Compound, Space group, Case, Functional, Ionization potential [eV]
monoclinic In3Al2P5, "C2/m, monoclinic", "(010) slab, 3.7 Å film", PBEsol, 4.79
Ag3MnF7, -, "slab model of the (010) surface, about 11 Å thick (on the ordered crystal's own axes)", PBEsol, 6.06